Computed values

reaction MoHCp(CO)3* → MoCp(CO)3* + H* on Mo(110) precovered with 11.4 O per nm², surface cell area 1.75 nm² / RPBE//rev-vdW-DF2 (remark: a bond is so stretched that an adsorbate may be little more than its pieces; it may split as it lands; the layer has a lower arrangement that the search missed) / activation energy from the adsorbed reactant 0.70 eV
the reaction Me-amd* → CH3NC(CH3)NCH2* + H* on Ru(10-15) precovered with 3.0 O per nm², 1.35 nm² cell, Me-amd: N,N'-dimethylacetamidinate / r2SCAN+rVV10//rev-vdW-DF2 (remark: the same calculation in rev-vdW-DF2 missed its lab check on clean surfaces' barriers) / activation energy from the adsorbed reactant 0.59 eV / E_TS − E(separately adsorbed products) 0.71 eV / E_TS(covered) − E_TS(clean), both relative to the gas phase 0.27 eV
the reaction cyclo[CH(SiH)CHCHCHCH]* → (Cp)* + SiH* on Co/Si-terminated CoSi2(110) / r2SCAN+rVV10//rev-vdW-DF2 (remark: the same calculation in rev-vdW-DF2 missed its lab check) / activation energy from the adsorbed reactant 0.71 eV
reaction Al(C2H5)(EtCp)* → Al(EtCp)* + C2H5* on Al-terminated Ni2Al3(10-11) / RPBE//rev-vdW-DF2 (remark: an adsorbate's ring lies on the surface, and has nearly left its metal; the barrier may be too low, as DFT didn't follow the whole path; the barrier may be far too high, as the path may not begin at the reactant's lowest pose) / activation energy from the adsorbed reactant 0.49 eV
reaction SiN(CH3)2* → N(CH3)2* + Si* on Ru/Si-terminated CsCl-type RuSi(110) precovered with 6.2 C per nm², surface cell area 0.97 nm² / RPBE//rev-vdW-DF2 (remark: the surface itself rearranges; the layer rearranges into a higher form than its reference, and a lower one may exist; an adsorbed state may be short-lived; the saddle has no imaginary mode on a rigid slab; may include a further rebuilding of the surface; the barrier may be too low, as DFT didn't follow the whole path; the saddle is mainly another motion than the bond's breaking) / activation energy from the adsorbed reactant 0.72 eV
the reaction NiCl2* → NiCl* + Cl* on Si-terminated NiSi2(111) precovered with 8.7 Cl per nm², 1.15 nm² cell / RPBE//rev-vdW-DF2 (remark: the surface itself rearranges; the saddle has no imaginary mode on a rigid slab; the reactant is unbound in this method, so this means little) / activation energy from the adsorbed reactant 0.52 eV
reaction Zr(CH3CH(CH2)CH3)Cp2Cl* → Zr(CH3C(CH2)CH3)Cp2Cl* + H* on Al-terminated D023-ZrAl3(110) / rev-vdW-DF2 (remark: this method missed its lab check) / activation energy from the adsorbed reactant 1.12 eV
reaction Ir(MeCp)(cod)* → Ir(cod)* + (MeCp)* on Ir(111) precovered with 5.6 NH per nm², 1.61 nm² cell, cod: 1,5-cyclooctadiene / RPBE//rev-vdW-DF2 (remark: the layer has a lower arrangement that the search missed; the search may have missed a lower arrangement of the layer; DFT didn't follow the whole path; the reactant is unbound in this method, so this means little) / activation energy from the adsorbed reactant 2.69 eV
dissociation of adsorbed CH₃N(CH₃)CH₂CHN(CH₃)CH₃ into adsorbed CH₃N(CH₃)CH₂CH and N(CH₃)₂ on Ni/Si-terminated NiSi(010) (lattice parameters b < a < c) / optB88-vdW//rev-vdW-DF2 (remark: the same calculation in rev-vdW-DF2 missed its lab check) / activation energy from the adsorbed reactant 0.69 eV
CH₃(ad) → CH₂(ad) + H(ad) on IrAl(110) (Al/Ir-terminated) with CH₃ precoverage 7.8 nm⁻², surface cell area 1.02 nm² / r2SCAN+rVV10//rev-vdW-DF2 (remark: the same calculation in rev-vdW-DF2 missed its lab check on clean surfaces' barriers) / activation energy from the adsorbed reactant 0.65 eV / E_TS − E(separately adsorbed products) 1.18 eV / E_TS(covered) − E_TS(clean), both relative to the gas phase 1.17 eV
the reaction SiH3CH3* → SiH2CH3* + H* on Si/Ti-terminated Ti5Si3(0001) / r2SCAN+rVV10//rev-vdW-DF2 (remark: the same calculation in rev-vdW-DF2 missed its lab check; run without spin, with rev-vdW-DF2's change with spin added; the program warned about an electronic state; it probably has a faster way to split) / activation energy from the adsorbed reactant 0.49 eV / E_a,app (from the gas-phase reactant) -2.17 eV
reaction AlH(CH3)2* → Al(CH3)2* + H* on Al-terminated RuAl(100) precovered with 1.9 tmm per nm², 1.07 nm² cell, tmm: trimethylenemethane / RPBE//rev-vdW-DF2 / activation energy from the adsorbed reactant 1.47 eV / E_TS − E(separately adsorbed products) 0.64 eV / E_a,app (from the gas-phase reactant) 0.45 eV / E_TS(covered) − E_TS(clean), both relative to the gas phase 0.74 eV
the reaction Al(CH3)3* → Al(CH3)2* + CH3* on Al/Ni-terminated NiAl(110) precovered with 3.0 Me-amd per nm², 1.64 nm² cell, Me-amd: N,N'-dimethylacetamidinate / RPBE//rev-vdW-DF2 (remark: the saddle has no imaginary mode on a rigid slab; the reactant is unbound in this method, so this means little) / activation energy from the adsorbed reactant 3.22 eV
the reaction Ni(CH2CHCH2)2* → Ni(CH2CHCH2)(CH2CHCH)* + H* on Ni-terminated δ-Ni2Si(100) (axes b < a < c) precovered with 6.7 CH3 per nm², 1.05 nm² cell / RPBE//rev-vdW-DF2 (remark: the surface itself rearranges; the layer rearranges into a higher form than its reference, and a lower one may exist; getting through the layer probably has a higher barrier; the reactant is unbound in this method, so this means little) / activation energy from the adsorbed reactant 2.27 eV
reaction Mo(CH3C(CH2)(CH3)N)((CH3)3CN)(N(CH3)2)2* → Mo((CH3)3CN)(N(CH3)2)2* + CH3C(CH2)(CH3)N* on Mo/N-terminated β-Mo2N(001) / rev-vdW-DF2 (remark: this method missed its lab check) / activation energy from the adsorbed reactant 1.18 eV
SiF₂N(CH₃)₂* → SiFN(CH₃)₂* + F* on Si-terminated ZrSi₂(021) (c < a < b) / optB88-vdW//rev-vdW-DF2 (remark: the same calculation in rev-vdW-DF2 missed its lab check) / activation energy from the adsorbed reactant 1.19 eV
reaction Ti(CH3CH(CH3)O)4* → Ti(CH3CH(CH3)O)3* + CH3CH(CH3)O* on Si-terminated C54-TiSi2(111) precovered with 3.3 N(CH3)2 per nm², surface cell area 1.82 nm² / optB88-vdW//rev-vdW-DF2 (remark: the same calculation in rev-vdW-DF2 missed its lab check on clean surfaces' barriers; only an estimate, as no saddle converged) / activation energy from the adsorbed reactant 1.94 eV / E_a,app (from the gas-phase reactant) 0.75 eV
reaction Rh(acac)(cod)* → Rh(acac)* + cod* on Rh(211), acac: acetylacetonate, cod: 1,5-cyclooctadiene / RPBE//rev-vdW-DF2 (remark: the barrier may be too low, as DFT didn't follow the whole path; the barrier may be far too high, as the path may not begin at the reactant's lowest pose; DFT didn't follow the whole path) / activation energy from the adsorbed reactant 0.35 eV / E_a,app (from the gas-phase reactant) 0.19 eV
reaction Ti(N(CH3)2)2Cl2* → Ti(N(CH3)2)2Cl* + Cl* on Al-terminated Al3Ti(110) precovered with 5.0 C2H5 per nm², surface cell area 1.4 nm² / RPBE//rev-vdW-DF2 (remark: only an estimate, as no saddle converged; the reactant is unbound in this method, so this means little) / activation energy from the adsorbed reactant 2.17 eV
CH₃N(CH)CH₃* → N(CH₃)₂* + CH* on the Al/Cu-terminated θ-CuAl₂(101) surface / r2SCAN+rVV10//rev-vdW-DF2 (remark: the same calculation in rev-vdW-DF2 missed its lab check) / activation energy from the adsorbed reactant 0.89 eV
OH* → H* + O* elementary step on the (112) facet of tetragonal WSi₂ (Si termination, 14.5 O/nm² precoverage), surface cell area 1.24 nm² / rev-vdW-DF2 (remark: this method missed its lab check on clean surfaces' barriers; the surface itself rearranges; the layer rearranges into a higher form than its reference, and a lower one may exist; the layer has a lower arrangement that the search missed; the layer rearranges into a lower form than its reference; may include a further rebuilding of the surface) / activation energy from the adsorbed reactant 2.02 eV
SiBr₃Cl* dissociation into SiBr₃* + Cl* on ScSi(010) (Sc/Si termination, c < a < b setting) / r2SCAN+rVV10//rev-vdW-DF2 (remark: the same calculation in rev-vdW-DF2 missed its lab check; the path may rise further; it probably has a faster way to split; only an estimate, as no saddle converged; further bonds break past the saddle) / activation energy from the adsorbed reactant 0.00 eV / E_a,app (from the gas-phase reactant) -3.12 eV
reaction HfHCp(NH)* → HfCp(NH)* + H* on Hf/N-terminated HfN(100) / r2SCAN+rVV10//rev-vdW-DF2 (remark: the same calculation in rev-vdW-DF2 missed its lab check) / activation energy from the adsorbed reactant 1.17 eV
reaction Ta(NH2)Cp2* → Ta(NH2)(Cp)* + (Cp)* on N-terminated ε-TaN(10-11) / RPBE//rev-vdW-DF2 / activation energy from the adsorbed reactant 0.21 eV
formation of CH₃* and H* from CH₄* on the Al/Co-terminated CoAl(110) slab with Al(CH₃) preadsorbed at a surface density of 6.6 nm⁻², surface cell area 0.91 nm² / optB88-vdW//rev-vdW-DF2 (remark: the same calculation in rev-vdW-DF2 missed its lab check on clean surfaces' barriers; the barrier may be too high, as the path starts above the reactants' lowest state) / activation energy from the adsorbed reactant 1.46 eV / E_a,app (from the gas-phase reactant) 1.32 eV / E_TS(covered) − E_TS(clean), both relative to the gas phase 0.76 eV
SiI₃CH₃* → SiI₂CH₃* + I* on the Mo/Si-terminated (110) surface of tetragonal MoSi₂ / optB88-vdW//rev-vdW-DF2 (remark: the same calculation in rev-vdW-DF2 missed its lab check; the saddle has no imaginary mode on a rigid slab; the barrier may be too low, as DFT didn't follow the whole path; an earlier saddle may be higher) / activation energy from the adsorbed reactant 0.32 eV / E_a,app (from the gas-phase reactant) -2.62 eV
dissociation of adsorbed CH₃CHCH₂ into adsorbed CH₂CHCH₂ and H on the N/Ti-terminated TiN(100) surface / RPBE//rev-vdW-DF2 (remark: the reactant is unbound in this method, so this means little) / activation energy from the adsorbed reactant 1.27 eV
reaction RhF5* → RhF4* + F* on Si-terminated MnP-type RhSi(011) (axes b < a < c) precovered with 7.6 F per nm², surface cell area 1.58 nm² / rev-vdW-DF2 (remark: this method missed its lab check on clean surfaces' barriers; the surface itself rearranges; the layer rearranges into a higher form than its reference, and a lower one may exist; an adsorbed state may be short-lived; the search may have missed a lower arrangement of the layer) / activation energy from the adsorbed reactant 0.11 eV
reaction MoH2(Cp)* → MoH2* + (Cp)* on Si-terminated Mo5Si3(110) / RPBE//rev-vdW-DF2 (remark: the saddle has no imaginary mode on a rigid slab; the barrier may be far too high, as the path may not begin at the reactant's lowest pose) / activation energy from the adsorbed reactant 2.61 eV
reaction Pt(CH3)3(Cp)* → Pt(CH2)(CH3)2(Cp)* + H* on Pt(111) / RPBE//rev-vdW-DF2 (remark: the reactant is unbound in this method, so this means little) / activation energy from the adsorbed reactant 0.78 eV
AlCl₃F* scission to AlCl₃* + F* on Al-terminated Al₃Ta (110) precovered by 8.6 F nm⁻², surface cell area 1.4 nm² / optB88-vdW//rev-vdW-DF2 (remark: the same calculation in rev-vdW-DF2 missed its lab check on clean surfaces' barriers; the surface itself rearranges; an adsorbed state may be short-lived; only an estimate, as no saddle converged) / activation energy from the adsorbed reactant 1.85 eV
CH₃C(O)CC(CH₃)O* → CH₃CCC(CH₃)O* + O* on a RhAl(110) slab (Al/Rh-terminated) with a preadsorbed O coverage of 5.9 nm⁻², surface cell area 1.01 nm² / optB88-vdW//rev-vdW-DF2 (remark: the same calculation in rev-vdW-DF2 missed its lab check on clean surfaces' barriers; the surface itself rearranges) / activation energy from the adsorbed reactant 0.65 eV / E_TS − E(separately adsorbed products) 1.11 eV / E_TS(covered) − E_TS(clean), both relative to the gas phase -0.09 eV